Simulation summary

HSE06 with spin–orbit coupling run on MgSe (R3m), electrons finished: Seebeck coefficient at 900 K (doping 1e+18 per cm³) = -436 μV/K, Seebeck coefficient at 900 K (doping 1e+19 per cm³) = -244 μV/K, Seebeck coefficient at 900 K (doping 1e+20 per cm³) = -89 μV/K